Simulation summary

Task: estimate the DFT (r2SCAN) result for SnO₂ (P42/mnm) heavily doped with Br to 1.1×10²¹ cm⁻³ (2.08% substitution of O) (periodic array of neutral dopants, at the undoped r2SCAN lattice, site symmetry m) (remark: the same calculation in HSE06 missed its lab check; another form is close in energy, and other methods may prefer it).
Answer: SOC-induced change in the optical effective mass (undoped host, rigid-band approximation, same electron concentration) 0.0 %

Q: What does DFT (r2SCAN) give for Ge-site-doped SiGe (F-43m) with 8.7×10²⁰ P atoms per cm³ (3.7% of that sublattice) (long-range-ordered alloy, regularly spaced neutral dopants, constrained to the pristine r2SCAN cell) (remark: the same calculation in HSE06 missed its lab check)?
A: The SOC-induced change in the optical effective mass (undoped host, rigid-band approximation, same electron concentration) is 0.0 %.

Task: estimate the DFT (r2SCAN) result for P-site-doped InP (F-43m) with 3.1×10²⁰ Se atoms per cm³ (1.56% of that sublattice) (ordered neutral dopants, lattice constants fixed at pristine r2SCAN+rVV10 values) (remark: the same calculation in HSE06 missed its lab check).
Answer: SOC-induced change in the optical effective mass (undoped host, rigid-band approximation, same electron concentration) 0.0 %

Task: estimate the DFT (r2SCAN) result for antimony-doped germanium (Fd-3m) with a substitutional dopant concentration of 2.0×10²⁰ cm⁻³ (0.463 at.%) (periodic array of neutral dopants, at the undoped r2SCAN lattice, conduction band edge taken at L) (remark: the same calculation in HSE06 missed its lab check).
Answer: SOC-induced change in the optical effective mass (undoped host, rigid-band approximation, same electron concentration) 0.0 %